* tetragonal CaNiGa6 in P4/mmm, neutral vacant gallium site (Vac_Ga) (5-fold site), periodic cell with 32 atoms: DFT (LDA) density of states N(E) averaged over approximately E_F ± 0.4 eV 0.329 states/eV per atom
* trigonal dipalladium silicide (Pd2Si) in P31m, indium at the silicon position (In_Si) (site 2 of 2), 1 out of 9: DFT-PBEsol density of states N(E) averaged over approximately E_F ± 0.4 eV 0.258 states/eV per atom
* tetragonal Ti2Rh in I4/mmm, calcium at the rhodium position (Ca_Rh), with 11.1% calcium: DFT-PBEsol density of states N(E) averaged over approximately E_F ± 0.4 eV 0.826 states/eV per atom
* Mg3CuAl3Ge2 in P31m: DFT-PBEsol density of states N(E) averaged over approximately E_F ± 0.4 eV 0.279 states/eV per atom
* hexagonal Sc6CoTe2 in P-62m, neutral antisite tellurium on the scandium sublattice (Te_Sc) (13-fold site), periodic cell with 27 atoms: DFT-PBEsol density of states N(E) averaged over approximately E_F ± 0.4 eV 1.023 states/eV per atom
* Ni2InZn in I4/mmm: DFT-r2SCAN density of states N(E) averaged over approximately E_F ± 0.4 eV 0.538 states/eV per atom
* tetragonal Zr2Pd9Zn in P4/mmm, scandium at the zirconium position (Sc_Zr), 1 out of 4: DFT (LDA) density of states N(E) averaged over approximately E_F ± 0.4 eV 0.573 states/eV per atom
* trigonal Fe6BSi2 in P31m, neutral vacant iron site (Vac_Fe) (13-fold site), periodic cell with 27 atoms: N12 density of states N(E) averaged over approximately E_F ± 0.4 eV 0.789 states/eV per atom, DOS spin polarization near E_F -37.31 %, total magnetization of the cell 32.41 Bohr magnetons, max. atomic spin moment m_s 2.109 Bohr magnetons
* tetragonal CePdSb2 in P4/nmm: DFT-HSE06 density of states N(E) averaged over approximately E_F ± 0.4 eV 0.700 states/eV per atom
* InAg17Te12 in C2: HISS density of states N(E) averaged over approximately E_F ± 0.4 eV 0.339 states/eV per atom
* Pb4Bi2IBr in P2/m: DFT-PBEsol density of states N(E) averaged over approximately E_F ± 0.4 eV 0.090 states/eV per atom, enthalpy of mixing ΔH_mix from the R-3m end members Pb2BiI and Pb2BiBr 4.549 meV/atom
* Fe7NiB4 in Amm2, neutral Fe vacancy (site 2 of 5), 36-atom cell: DFT-r2SCAN density of states N(E) averaged over approximately E_F ± 0.4 eV 0.455 states/eV per atom, DOS spin polarization near E_F -42.60 %, total magnetization of the cell 47.68 Bohr magnetons, max. atomic spin moment m_s 2.719 Bohr magnetons
* tetragonal SrMgRh2Ge2 in P4mm: WC density of states N(E) averaged over approximately E_F ± 0.4 eV 0.413 states/eV per atom
* ThSi2-type YSi2 in I41/amd, K substituting for Y, 25% K: HSEsol density of states N(E) averaged over approximately E_F ± 0.4 eV 0.302 states/eV per atom
* monoclinic PdNb2TeSe5 in Cm: rev-vdW-DF2 density of states N(E) averaged over approximately E_F ± 0.4 eV 0.232 states/eV per atom
* rhombohedral Hf3Ti2C2N3 in R-3m, neutral vacant nitrogen site (Vac_N) (next to 6 Hf), periodic cell with 40 atoms: GAM density of states N(E) averaged over approximately E_F ± 0.4 eV 0.314 states/eV per atom
* Sn4AsTe7 in P-3m1, Br substituting for Te (site 4 of 4), 1 in 21: DFT-PBEsol density of states N(E) averaged over approximately E_F ± 0.4 eV 0.418 states/eV per atom
* trigonal TaSn3S2Se6 in P3m1, neutral antisite sulfur on the selenium sublattice (S_Se) (site 5 of 6), periodic cell with 36 atoms: SCAN+rVV10 density of states N(E) averaged over approximately E_F ± 0.4 eV 0.205 states/eV per atom
* tetragonal Co2ZnGe in P4/mmm: HSEsol density of states N(E) averaged over approximately E_F ± 0.4 eV 0.367 states/eV per atom
* trigonal TiNi3Zn2 in P-3m1: DFT-HSE06 density of states N(E) averaged over approximately E_F ± 0.4 eV 0.506 states/eV per atom
* monoclinic Sc6IrAg5 in C2/m, neutral antisite scandium on the silver sublattice (Sc_Ag) (site 2 of 3), periodic cell with 36 atoms: optPBE-vdW density of states N(E) averaged over approximately E_F ± 0.4 eV 0.973 states/eV per atom
* monoclinic Pt2PdNi3 in C2, gallium at the nickel position (Ga_Ni) (site 3 of 3), 1 out of 18: DFT-r2SCAN density of states N(E) averaged over approximately E_F ± 0.4 eV 0.915 states/eV per atom, DOS spin polarization near E_F -57.40 %, total magnetization of the cell 19.57 Bohr magnetons, max. atomic spin moment m_s 1.001 Bohr magnetons
* YIn3Te4 in R-3m, neutral In interstitial, 32-atom cell: DFT-r2SCAN density of states N(E) averaged over approximately E_F ± 0.4 eV 0.301 states/eV per atom
* Ru7B3 in P63mc, N substituting for B, 1 in 12: DFT-PBEsol density of states N(E) averaged over approximately E_F ± 0.4 eV 0.854 states/eV per atom
* tetragonal Nb3Mo in P4/mmm: DFT-r2SCAN density of states N(E) averaged over approximately E_F ± 0.4 eV 1.098 states/eV per atom
* hexagonal HfW2 in P63/mmc, rhenium at the tungsten position (Re_W) (6-fold site), 1 out of 24: SCAN+rVV10 density of states N(E) averaged over approximately E_F ± 0.4 eV 0.501 states/eV per atom
* tetragonal Ta4IrCo in P4/mcc: DFT-HSE06 density of states N(E) averaged over approximately E_F ± 0.4 eV 0.651 states/eV per atom
* hexagonal dimagnesium silicide (Mg2Si) in P-62m, arsenic at the silicon position (As_Si) (site 2 of 2), 1 out of 18: DFT-HSE06 density of states N(E) averaged over approximately E_F ± 0.4 eV 0.161 states/eV per atom
* hexagonal Y5Sb3 in P63/mcm, lead at the antimony position (Pb_Sb), 1 out of 12: OFR2 density of states N(E) averaged over approximately E_F ± 0.4 eV 0.771 states/eV per atom
* trigonal Ni2In3 in P-3m1, platinum at the nickel position (Pt_Ni), 1 out of 12: DFT-HSE06 density of states N(E) averaged over approximately E_F ± 0.4 eV 0.267 states/eV per atom
* orthorhombic Ta4W3Ir in Pmmm: HSE12s density of states N(E) averaged over approximately E_F ± 0.4 eV 0.415 states/eV per atom, polycrystalline shear modulus in the Voigt-Reuss-Hill approximation 112.4 GPa, polycrystalline Young's modulus (Hill) 297.4 GPa, Poisson's ratio (Hill) 0.323
* hexagonal La3Sc2Ge3 in P63/mcm, neutral nitrogen interstitial defect (N_i), periodic cell with 32 atoms: DFT-PBEsol density of states N(E) averaged over approximately E_F ± 0.4 eV 0.955 states/eV per atom